First-principles data

| crystal | symmetry | case | theory | remark | result |
|---|---|---|---|---|---|
| vapor-phase abstraction reaction of TiCl₄ with hydrogen atoms producing TiCl₃ and HCl | - | - | ωB97M-V//ωB97X-D3(BJ) | - | Eckart transmission coefficient for the highest-energy transition state at 100 °C 6.1; Eckart transmission coefficient for the highest-energy transition state at 200 °C 2.9; Eckart transmission coefficient for the highest-energy transition state at 300 °C 2; Eckart transmission coefficient for the highest-energy transition state at 400 °C 1.7 |
| gaseous Ga(NEt2) | - | name: (diethylamido)gallium | ωB97X-D3(BJ) | - | zero-point vibrational energy 3.777 eV |
| a C dangling bond (backed by three Si) near the interface of SiO2 on the polar faces of 4H-SiC (model 4) | - | 0.8 Å into the 4H-SiC from interface 2, the C face, (000-1), of 4H-SiC against SiO2, total charge 0, reaction: C• + H2 → C-H + H | RPBE | one path at one site in one model; the same calculation in HSE06 missed its lab check | formation energy of the initial state from the neutral dangling bond and gas-phase H₂ 0.54 eV; ETS − E(DB⁰) − E(H₂, gas) 0.92 eV; energy of the reaction-path end point relative to the neutral dangling bond and H₂ at infinite separation 0.72 eV; reaction energy ΔEr with non-interacting reactants and non-interacting products 0.37 eV |
| methyl-terminated amorphous SiO₂ with residual OH (2.8 Si-CH₃ and 1.4 OH per nm²), a model of SiOCH | - | reaction imidazole → N2C3H3* + H* (by N-H scission, opening one of the surface's Si-O bonds), 1.45 nm² cell, gas at 10 Pa | transition-state theory on ωB97M-V//r2SCAN+rVV10 | r2SCAN+rVV10 missed its lab check on sticking probabilities; a lower path may exist; one patch of a glass that a learned potential made; the slab may have a lower form; with estimated vibrations | log10 of the first-order rate constant for reaction of the adsorbed species, in s⁻¹, at 250 °C -12.0 |
| gas-phase dissociative electron attachment e⁻ + AsCl2(NHMe) → AsCl2 + NHMe⁻ | - | - | ωB97M-V//ωB97X-D3(BJ) | not checked against measurements | 0 K thermochemical threshold energy 2.38 eV |
| MoCl₄* → MoCl₃* + Cl* on Mo(110) precovered with 7.1 NH/nm² | - | 1.12 nm² cell | optB88-vdW//rev-vdW-DF2 | the same calculation in rev-vdW-DF2 missed its lab check on clean surfaces' barriers; the layer has a lower arrangement that the search missed; the barrier may be far too high, as the path may not begin at the reactant's lowest pose; the layer rearranges into a higher form than its reference, and a lower one may exist; the search may have missed a lower arrangement of the layer | saddle-point energy with respect to the gaseous reactant -4.33 eV; ETS(covered) − ETS(clean), both relative to the gas phase 1.15 eV |
| Ir(111) (clean surface) | - | C atom (in CH3Al; bonded to 3 H and Al) of reacted AlHMe2 (split into CH3Al (on Ir), H (on Ir) and CH3 (on Ir)), coverage 0.98 per nm² | RPBE ΔSCF on r2SCAN+rVV10 geometries | not checked against measurements; other products may be lower | core-level C 1s binding-energy shift (relative to C bonded to 3 H and Al in gaseous AlHMe2, after adding the adsorbate-free surface's work function) -0.95 eV |
| surface reaction Al(N(CH₃)₂)2(ads) + TaI₅(ads) → Al(N(CH₃)₂)2I(ads) + TaI₄(ads) on Al-terminated Al₃Ta(110) | - | - | harmonic transition-state theory on optB88-vdW//rev-vdW-DF2 | the same calculation in rev-vdW-DF2 missed its lab check on barriers | log10 of the forward reaction rate per site in s⁻¹ at unit coverages and 200 °C 13.0; log10 of the forward reaction rate per site in s⁻¹ at unit coverages and 300 °C 13.0; log10 of the forward reaction rate per site in s⁻¹ at unit coverages and 400 °C 12.9; log10 of the reverse rate constant in s⁻¹ at 300 °C, per site at unit coverages -2.2 |
| 4H-SiC | P63mc | vacancy on C's site, 4H polytype, quasi-cubic (k) C site, charge +2 | HSE06 | from a small supercell, whose images affect the defect strongly; a lower structure may have been missed; this charge state may not be the stable one | vacancy–Si distance (3 nearest Si atoms) 1.99 Å; distance from the vacancy site to the 4th closest Si atom 2.08 Å |
| gas-phase reaction Ga(tBu)3 + H2O → Ga(tBu)2(OH) + isobutane | - | - | ωB97M(2)//PBE0-D3(BJ) | not checked against measurements; the barrier from the reactants' complex may be much higher | single-step enthalpy barrier at 298 K from separated reactants 41.3 kJ mol⁻¹ |
| unmodified copper (111) | - | ordered monolayer of the carboxylic acid C9H18O2 (R-COOH → RCOO* + ½ H2, R = octyl), 3.64 molecules per nm², 1 per cell | BEEF-vdW on rev-vdW-DF2 geometries | this kind of calculation missed its lab check; such changes were mostly too negative | work-function modification Δϕ due to the coating -0.81 eV |
| gaseous TaCl(NH2) | - | name: amidochlorotantalum | PBE0-D3(BJ)//ωB97X-D3(BJ) | a ground state's spin is unsure | ΔE_elec (quartet − doublet) -0.13 eV |
| P-4m2 phase of Si₃Ge with antimony substituted for 2.08% of its germanium atoms (2.5×10²⁰ dopants per cm³) | - | ordered alloy, periodic array of neutral dopants, at the undoped r2SCAN lattice, no spin-orbit coupling | LAK on r2SCAN geometries | the same calculation in HSE06 missed its lab check | optical effective mass for the same electron doping modeled by a rigid Fermi-level shift in the undoped host 0.450 m₀; unscreened plasma energy Ep for an equal density of conduction electrons in the frozen band structure of the undoped crystal 0.877 eV |
| β-Si₃N₄(0001) termination carrying 6.0 NH₂ + 6.0 NH per nm² | - | Cl atom (bonded to Sn; accepting 2 H bonds from N; one of 4 alike) of intact adsorbed SnCl4, coverage 0.67 per nm² | HSE06 ΔSCF on r2SCAN+rVV10 geometries | not checked against measurements | ΔBE(Cl 2p3/2) vs. Cl bonded to Sn in SnCl₄(g) -3.56 eV |
| tetragonal (P42/nmc) HfO2 with Gd on 6.25% of the cation sites, Ti on 3.12% of the cation sites and compensating vacancies on 1.56% of the O sites | - | stress-free, one quasi-random Hf29Gd2TiO63 cell | r2SCAN+rVV10 | - | effective coordination number of gadolinium 7.8; average bond length of Gd 2.345 Å; effective coordination number of hafnium 6.7; average bond length of Hf 2.136 Å; effective coordination number of titanium 4.4; average bond length of Ti 1.886 Å |
| cubic Nb (niobium) | Im3̄m | Mg_Nb at the unstable stacking fault along the 1/2[11̄1] slip path on (110) | RPBE on r2SCAN geometries | not checked against measurements | ΔE_seg (site adjacent to the fault plane, nearest position, negative = segregation favored) -0.080 eV |